otherwise hydrogen-covered silicon (110) face, band of the antisymmetric deformation of SiH3 bonded to Si (2 modes per cell) at the reacting site before the step Si2H5* → SiH* + SiH4(g) (at two bonded surface atoms (Si-Si2H5 and Si-H)), 1.3 nm² cell; r2SCAN+rVV10; harmonic freq. (intensity-weighted avg.): 943 cm-1; harmonic vibrational frequency upon H-to-D isotopic substitution: 676 cm-1
amorphous SiO2 with 4.1 OH per nm², band of the Hf-N stretch of N bonded to two C and Hf (mixed with the rock of CH3 bonded to C; 2 modes per cell) at the reacting site after the step O-H* + O-Hf(NEtMe)3* → (O)2Hf(NEtMe)2* + HNEtMe (earlier: Hf(NEtMe)4 binds at O-H and loses NEtMe as HNEtMe), 1.5 nm² cell; r2SCAN+rVV10 (remark: such values missed their lab check in r2SCAN+rVV10; one small patch, and a learned potential made the glass; the product may have lower forms); harmonic freq. (intensity-weighted avg.): 583 cm-1; harmonic vibrational frequency upon H-to-D isotopic substitution: 508 cm-1
monoclinic hafnium(IV) oxide (space group P2₁/c, no. 14), Bᵢ center, charge +3, C1 symmetry, local vibrational mode: the highest of 3; PBEsol at r2SCAN's lattice (remark: its lab check passed, but had no case like this; the structure may be metastable in r2SCAN); harmonic vibrational frequency: 1083 cm-1
H-covered 3C-SiC(001)-2×1, band of the bend of SiH bonded to two C and Si (the higher in wavenumber of 2 such; one mode per cell) at the reacting site after the step CH3(g) + H* → CH4(g) (at a surface Si atom), 1.5 nm² cell; r2SCAN+rVV10 (remark: the product may have lower forms; less sure, as it couples to atoms that were held); harmonic frequency: 756 cm-1; harmonic vibrational frequency upon H-to-D isotopic substitution: 564 cm-1
alpha-aluminum(III) oxide (space group R-3c, no. 167), C_Al center, charge 0, C3 symmetry, local vibrational mode: the only one, 2-fold degenerate; r²SCAN (remark: its lab check passed, but had no case like this); harmonic vibrational frequency: 1063 cm-1; harmonic frequency with ¹³C substituted for ¹²C at the defect C atom: 1034 cm-1
beta-trisilicon tetranitride, C_Si-Mg_Si, charge 0, C1 symmetry, local vibrational mode: the highest of 4 found about its light atoms, mainly a stretch of N-C; PBEsol at r2SCAN's lattice (remark: further local modes may be missing); harmonic vibrational frequency: 1458 cm-1
Ge(111) covered with adsorbed H, band of the wag of AsH2 bonded to Ge (one mode per cell) at the reacting site after the step AsH3(g) + H* → AsH2* + H2(g) (at a surface Ge atom), 1.2 nm² cell; GGA-PBEsol (remark: the product may have lower forms); harmonic frequency: 551 cm-1
clean (110) surface of molybdenum, band of the antisymmetric deformation of CH3 bonded to C (2 modes per cell) at the reacting site after the step EtSH → SEt* + H* (EtSH dissociates at a bond to H), 1.1 nm² cell; GGA-PBEsol (remark: such values missed their lab check in r2SCAN+rVV10; the product may have lower forms); harmonic freq. (intensity-weighted avg.): 1412 cm-1
bixbyite diindium trioxide, N_O-Hᵢ, charge 0, C1 symmetry, local vibrational mode: the 3rd highest of 4, a bend or wag of H across its bond to N; RPBE at r2SCAN's lattice; harmonic vibrational frequency: 779 cm-1
bare Ru(0001), band of the symmetric Ru-F stretch of F bonded to three Ru (one mode per cell) at the reacting site before the step F* + BF2* → BF3 (earlier: BF3 dissociates at its bond to F), 1.0 nm² cell; rev-vdW-DF2 (remark: such values missed their lab check in r2SCAN+rVV10); harmonic frequency: 369 cm-1
Si2N2O (space group Cmc21), interstitial H, charge +1, C1 symmetry, local vibrational mode: the only one, mainly a stretch of N-H; RPBE at r2SCAN's lattice; harmonic vibrational frequency: 3219 cm-1